Crystal  Space group  System  Functional  Remark  Result
TiTa2NbC4  P4mm  (110) surface, 4.4 Å film  PBEsol+DMFT  -  largest lasting moment of a d shell in the paramagnet 0.088 μB; largest instantaneous moment of a d shell 1.662 μB; mass enhancement of the quasiparticles 1.055
Cu2MnSiS4  I-42m  -  PBEsol+DMFT  -  largest lasting moment of a d shell in the paramagnet 4.729 μB; largest instantaneous moment of a d shell 4.759 μB
Ti8Co5Ir3  I4/mmm, No. 139  -  PBEsol+DMFT  -  largest lasting moment of a d shell in the paramagnet 0.768 μB; largest instantaneous moment of a d shell 1.606 μB; mass enhancement of the quasiparticles 1.965
V2Ta3Nb2C7  R3m, No. 160  -  PBEsol+DMFT  -  largest lasting moment of a d shell in the paramagnet 0.207 μB; largest instantaneous moment of a d shell 1.786 μB
Zr2FeAl3  R-3m, No. 166  neutral Fe-site vacancy, supercell size: 24 atoms  PBEsol+DMFT  -  largest lasting moment of a d shell in the paramagnet 1.203 μB; largest instantaneous moment of a d shell 2.089 μB
L12 CrPt3  -  Al at the Pt position, on 1 of 24 sublattice sites  PBEsol+DMFT  -  largest lasting moment of a d shell in the paramagnet 3.487 μB; largest instantaneous moment of a d shell 3.739 μB
NaNiO2  Pmmn, No. 59  -  PBEsol+DMFT  -  largest lasting moment of a d shell in the paramagnet 0.988 μB; largest instantaneous moment of a d shell 1.326 μB
MnFeNi2 (11-20) surface  R3m, No. 160  3.7 Å thick film  PBEsol+DMFT  -  largest lasting moment of a d shell in the paramagnet 3.925 μB; largest instantaneous moment of a d shell 4.010 μB
Sc2MnGe2  P4/mbm, No. 127  -  PBEsol+DMFT  not the ground state  largest lasting moment of a d shell in the paramagnet 3.194 μB; largest instantaneous moment of a d shell 3.417 μB
Co3NiAl4  P4/mmm, No. 123  neutral Ni-site vacancy, supercell size: 32 atoms  PBEsol+DMFT  -  largest lasting moment of a d shell in the paramagnet 0.213 μB; largest instantaneous moment of a d shell 1.343 μB
VPt3Te8  P-3m1, No. 164  -  PBEsol+DMFT  -  largest lasting moment of a d shell in the paramagnet 2.492 μB; largest instantaneous moment of a d shell 2.830 μB
B1 NbC  -  In at the Nb position, on 1 of 16 sublattice sites  PBEsol+DMFT  -  largest lasting moment of a d shell in the paramagnet 0.083 μB; largest instantaneous moment of a d shell 1.655 μB
Heusler FeCo2Ge  -  Ru at the Ge position, on 1 of 8 sublattice sites  PBEsol+DMFT  -  largest lasting moment of a d shell in the paramagnet 2.563 μB; largest instantaneous moment of a d shell 2.764 μB
VMnAl2  P4/mmm  Co substituting for Mn, 1 in 8  PBEsol+DMFT  -  largest lasting moment of a d shell in the paramagnet 2.404 μB; largest instantaneous moment of a d shell 2.836 μB
CoTe  P4/nmm  sheet, 3 layers  PBEsol+DMFT  -  largest lasting moment of a d shell in the paramagnet 0.245 μB; largest instantaneous moment of a d shell 1.456 μB; mass enhancement of the quasiparticles 1.397
Rb3TiCl6  R-3, No. 148  -  PBEsol+DMFT  -  largest lasting moment of a d shell in the paramagnet 1.006 μB; largest instantaneous moment of a d shell 1.381 μB
MnHgC4N4S4  P1  -  PBEsol+DMFT  -  largest lasting moment of a d shell in the paramagnet 4.708 μB; largest instantaneous moment of a d shell 4.740 μB
SrNiGeN  P4/nmm  -  PBEsol+DMFT  -  largest lasting moment of a d shell in the paramagnet 0.009 μB; largest instantaneous moment of a d shell 0.680 μB; mass enhancement of the quasiparticles 1.016
VFe4Al3  P4/mmm, No. 123  neutral Al-site vacancy (site 1 of 2), supercell size: 32 atoms  PBEsol+DMFT  -  largest lasting moment of a d shell in the paramagnet 1.051 μB; largest instantaneous moment of a d shell 1.942 μB
Co2FeSi  Fm-3m, No. 225  Ge at the Fe position, on 1 of 8 sublattice sites  PBEsol+DMFT  -  largest lasting moment of a d shell in the paramagnet 2.472 μB; largest instantaneous moment of a d shell 2.686 μB
LiMoOsAl (110) surface  F-43m, No. 216  8.5 Å thick film  PBEsol+DMFT  -  largest lasting moment of a d shell in the paramagnet 0.210 μB; largest instantaneous moment of a d shell 1.812 μB; mass enhancement of the quasiparticles 1.077
FeRh2Sn  I4/mmm  neutral Fe vacancy, 32-atom cell  PBEsol+DMFT  -  largest lasting moment of a d shell in the paramagnet 2.878 μB; largest instantaneous moment of a d shell 3.012 μB
ZrTiPt2Si2  Pmc2_1, No. 26  -  PBEsol+DMFT  -  largest lasting moment of a d shell in the paramagnet 0.082 μB; largest instantaneous moment of a d shell 1.624 μB; mass enhancement of the quasiparticles 1.090
WRu3Si2  P4/mmm  -  PBEsol+DMFT  -  largest lasting moment of a d shell in the paramagnet 0.061 μB; largest instantaneous moment of a d shell 1.449 μB; mass enhancement of the quasiparticles 1.064